Computed values

## beta-KBiSe2
r²SCAN results
binding energy of a hydrogen-like donor: 5.7 meV
orbital radius of a hydrogen-like donor: 42.4 Å
static permittivity that screens a point charge: 32.0

## HfSn2O4 [P42/mbc]
r²SCAN results
binding energy of a hydrogen-like donor: 40.0 meV
orbital radius of a hydrogen-like donor: 11.1 Å
static permittivity that screens a point charge: 15.8

## rhombohedral thallium gallium arsenide TlGa12As13 [R3, #146]
r²SCAN results
binding energy of a hydrogen-like donor: 2.6 meV
orbital radius of a hydrogen-like donor: 187.9 Å
static permittivity that screens a point charge: 14.8

## rhombohedral Na3PO3S [R3c, #161]
r²SCAN results
binding energy of a hydrogen-like donor: 234.62 meV
orbital radius of a hydrogen-like donor: 5.6 Å
static permittivity that screens a point charge: 5.9

## GaAlSb2 [I-42d]
r2SCAN+rVV10 results
binding energy of a hydrogen-like donor: 17.3 meV
orbital radius of a hydrogen-like donor: 29.9 Å
static permittivity that screens a point charge: 13.4

## orthorhombic cadmium zinc beryllium selenide CdZnBeSe3 [C2221, #20]
r2SCAN+rVV10 results
binding energy of a hydrogen-like donor: 27.2 meV
orbital radius of a hydrogen-like donor: 28.3 Å
static permittivity that screens a point charge: 9.4

## trigonal silver magnesium telluride Ag2MgTe2 [P-3m1, #164]
r2SCAN+rVV10 results
binding energy of a hydrogen-like donor: 7.7 meV
orbital radius of a hydrogen-like donor: 43.6 Å
static permittivity that screens a point charge: 21.2

## tetragonal lithium beryllium gallium arsenide LiBeGa4As5 [I-4, #82]
r²SCAN results
binding energy of a hydrogen-like donor: 6.6 meV
orbital radius of a hydrogen-like donor: 81.1 Å
static permittivity that screens a point charge: 13.5